Calculated properties

Formula & Space group & Case & Theory & N(E) within ~0.4 eV of E$_F$ [states/eV per atom] \\
\hline
AlPt$_4$La$_2$Ge$_3$ & No. 115 & point defect $\mathrm{Y_{La}}$, 1 of 8 replaced & r²SCAN & 0.507 \\
Ta3W2Mo & Cmmm & neutral Mo-on-Ta antisite (next to 2 Mo and 6 W), 36-atom cell & r2SCAN+SOC & 0.687 \\